compound & symmetry & case & method & remark & result \\
\hline
amorphous GaZnO_x (Ga/Zn = 2/1) & - & Ga atom (neighbours O at 1.86, 1.86, 1.89 and 1.94 Å; nearest metal Ga at 3.09 Å; 4.28 Å from the defect) at an O vacancy (charge +1; the missing O was bonded to 2 Ga and 2 Zn; nearest metals Ga at 1.8 Å, Ga at 2.0 Å, Zn at 2.5 Å, Zn at 2.5 Å and Zn at 2.8 Å) & LAK on r²SCAN geometries & not checked against measurements; a learned potential made the glass; the isotropic part lacks core polarization; this form is never the stable one in HSE06 & isotropic ⁶⁹Ga hyperfine coupling 397 MHz; principal ⁶⁹Ga hyperfine value (smallest in size) 388 MHz; principal ⁶⁹Ga hyperfine value (middle in size) 389 MHz; principal ⁶⁹Ga hyperfine value (largest in size) 414 MHz \\
α-cristobalite SiO$_2$(101) with 4.9 single Si-OH groups per nm² & - & reaction O-GaMe2* → O-Ga(CH2)* + CH4 (hydrogen transfer between ligands; following O-H* + GaMe3 → O-GaMe2* + CH4; the grafted Ga is bonded to one O and one OH of the surface), 1.63 nm² simulation cell & r²SCAN+rVV10 & other bonds change too & zero-point correction to the reaction energy (to the separated products) 0.00 eV \\
amorphous SiBCN network in which 8% of the atoms are hydrogen (simulation cell Si$_{28}$B$_{24}$N$_{54}$C$_8$H$_{10}$) & - & one Ar atom, migration bottleneck in a single cell, within a ring of 8 Si, 3 B and 11 N, nearest atom of the unperturbed glass 1.98 Å from the center, Ar–H the shortest contact at 2.27 Å & r²SCAN+rVV10 & not checked against measurements; the glass is a bond-switching model & barrier to permeation (highest point of the easiest path through the glass, relative to the free gas) 1.52 eV; zero-point correction to the barrier to permeation 0.03 eV \\
adsorbed Al(C$_2$H$_5$)$_2$ on Al/Ni-terminated NiAl(110) & - & - & rev-vdW-DF2 & - & net Bader charge on the adsorbate 0.47 e; work function change on adsorption (one adsorbate per 0.94 nm²) -0.28 eV; highest harmonic wavenumber of the adsorbate 2979 cm-1 \\
a-HfO$_2$/a-SiO$_2$ between TiN(001) electrodes with 1.7 extra O atoms per nm² & - & model's 35 O atoms bonded to two Si in the amorphous SiO2 in a stack & PBEsol on r²SCAN geometries & atoms' shifts narrowly missed their lab check; one small model of the interface; the shift's zero is unsure by a few tenths of an eV; includes this model's interface dipole & mean initial-state O 1s binding-energy shift (relative to the mean line 3 to 5.5 Å from the metal in the amorphous HfO2) 0.32 eV; lowest initial-state O 1s binding-energy shift (relative to the mean line 3 to 5.5 Å from the metal in the amorphous HfO2) -0.56 eV; highest initial-state O 1s binding-energy shift (relative to the mean line 3 to 5.5 Å from the metal in the amorphous HfO2) 1.13 eV \\
beta-Ga2O3 & C2/m & Ti on Ga's site next to interstitial O, in its lowest form at each charge & r2SCAN meta-GGA & the pair may not be bound; the supercell may bias an open shell's anisotropy; not checked against measurements & slope of the formation energy with tensile biaxial strain in the (001) plane (charge +2, Fermi level at the valence band top) -127 meV/%; slope of the formation energy with tensile strain under uniaxial stress along [100] (charge +2, Fermi level at the valence band top) 6 meV/% \\
gaseous AlCpH2 & - & name: (cyclopentadienyl)dihydridoaluminium & binary-encounter-Bethe (BEB) theory on Hartree-Fock orbitals with an ωB97M-V threshold & not checked against measurements & total electron-impact ionization cross section at 10 eV 0.359 Å²; total electron-impact ionization cross section at 12 eV 1.18 Å²; total electron-impact ionization cross section at 15 eV 2.79 Å²; total electron-impact ionization cross section at 20 eV 5.89 Å²; total electron-impact ionization cross section at 30 eV 10.4 Å²; total electron-impact ionization cross section at 50 eV 13.8 Å² \\
[Pb(C$_6$H$_5$N$_3$)(H$_2$O)$_4$]²⁺ complex in water & - & roughly square pyramidal, singlet, ligand bound by 1 ring N, protonated at ring N; ligand, in any protonation state: benzotriazole & ωB97M-V/SMD//B3LYP-D4 with no outer waters & - & Wiberg bond order from Pb to the ligand's ring N 0.28; lowest Wiberg bond order from Pb to water 0.19; highest Wiberg bond order from Pb to water 0.26 \\
an O vacancy with added H near the interface of amorphous Al2O3 on amorphous InGaZnO4 & - & 2.0 Å into the amorphous Al2O3 from interface 2 & r2SCAN meta-GGA & one site in one model; a lower structure may be missing; the passivant doesn't stay bonded at the defect; a nearby site is lower; a lower state of another sort isn't counted; includes a wider rearrangement of the stack; not checked against measurements & binding energy (positive if bound) relative to interstitial H 5.2 Å into the amorphous Al2O3 (Fermi level at the VBM of amorphous InGaZnO4) 0.00 eV; binding energy (positive if bound) relative to interstitial H 5.2 Å into the amorphous Al2O3 (Fermi level at mid-gap of amorphous InGaZnO4) 0.00 eV; binding energy (positive if bound) relative to interstitial H 5.2 Å into the amorphous Al2O3 (Fermi level at the CBM of amorphous InGaZnO4) 0.00 eV \\
HfO$_2$ (amorphous) & - & one Ne atom, most stable site in a single supercell, center 2.07 Å from the nearest unperturbed host atom, shortest guest–host distance d(Ne–O) = 2.30 Å & rev-vdW-DF2 on r²SCAN+rVV10 geometries & not checked against measurements; a learned potential made the glass & solution energy (from the free gas, negative if bound) 0.89 eV \\
Ge (germanium) & - & substitutional Y (YGe), defect charge -1, Y in a relaxed off-site position, scattering by free carriers excluded, 1e20 defects per cm³ & r²SCAN + T-matrix and Boltzmann transport & this method missed its lab check on dopants that give free carriers; rough, as an atom is too loosely held to be harmonic & lattice thermal conductivity at 300 K (free paths limited by boundaries to 20 nm) 5.43 W/(m K); lattice thermal conductivity at 300 K (free paths limited by boundaries to 100 nm) 8.76 W/(m K); lattice thermal conductivity at 300 K (free paths limited by boundaries to 1000 nm) 12.0 W/(m K) \\
(110)-oriented CuI surface & - & reaction Cu(NMe2)* → Cu vacancy + Cu(NMe2)(g) at a top Cu atom (originally bonded to 3 I), in-plane supercell area: 1.52 nm2 & RPBE//r²SCAN+rVV10 & not checked against measurements; includes a rearrangement of the surface; the vacancy's form may be peculiar to r2SCAN+rVV10 & desorption energy of the etch product 1.82 eV \\
gas-phase reaction Si(CH3)3(NHSi(CH3)3) + Si(NH2)4 → Si(CH3)3(NH2) + Si(CH3)3(NHSi(NH2)3) & - & second reactant: a molecular model of an amino group; surface modeled: silicon nitride & ωB97M-V//ωB97X-D3(BJ) & not checked against measurements; part of the path wasn't followed, so the barrier may be higher & transition-state enthalpy at 298 K (relative to the separated reactants, singlet path) 115.4 kJ/mol \\
silicon (space group Fd-3m) with a substitutional antimony concentration of 1.5×10²¹ atoms/cm³ (3.12 at.%) & - & periodic neutral impurities, r2SCAN lattice of the undoped host, spin-orbit coupling neglected & r2SCAN meta-GGA & not checked against measurements & Fermi level above the conduction band edge 0.359 eV \\
gas-phase dissociation TiCpF⁻ → TiCp + F⁻ & - & - & ωB97M-V//ωB97X-D3(BJ) & not checked against measurements; a ground state's spin is unsure & dissociation energy at 0 K 3.70 eV \\
In-Ga-Zn oxide (amorphous, 2:1:1 metal atomic ratio) & - & In atom (with a share of the trapped electrons; neighbours O at 2.18, 2.20, 2.22 and 2.23 Å; nearest metal In at 3.09 Å; 2.04 Å from the defect) at an O vacancy (charge 0; the missing O was bonded to 3 In and 1 Zn; nearest metals In at 1.8 Å, In at 2.0 Å, Zn at 2.1 Å, In at 2.6 Å and Ga at 3.3 Å) & LAK ΔSCF on r²SCAN geometries & not checked against measurements; a learned potential made the glass & core-level In 3d binding-energy shift (relative to its element's mean in the defect-free film) -0.20 eV \\